LAK ΔSCF on r²SCAN geometries run on amorphous In-Zn-O with In:Zn = 1:5, In atom (with a share of the trapped electrons; neighbours O at 2.05, 2.11 and 2.18 Å; nearest metal Zn at 2.73 Å; 1.8 Å from the defect) at an O vacancy (charge 0; the missing O was bonded to 1 In and 3 Zn; nearest metals Zn at 1.7 Å, In at 1.8 Å, Zn at 2.1 Å, Zn at 2.2 Å and Zn at 3.2 Å) (remark: not checked against measurements; a learned potential made the glass; includes a lasting rearrangement of the glass) finished: XPS chemical shift ΔE_b of the In 3d level relative to its mean in the defect-free film = 0.02 eV
r²SCAN ΔSCF on HSE06 geometries run on a-HfO₂-coated a-SiO₂, Hf atom (bonded to 8 O at 2.03 to 2.80 Å; bonded to the added O; 2.1 Å into the amorphous HfO2 from the interface) at interstitial O (charge -2; 2.8 Å into the amorphous HfO2 from the interface) in a stack (remark: atoms' shifts narrowly missed their lab check; one small model of the interface; includes a wider rearrangement of the stack; atoms move off their sites; the frozen core made Hf's shifts 21% too large in test molecules) finished: Hf 4f core-level shift relative to the same atom in the defect-free structure = -0.85 eV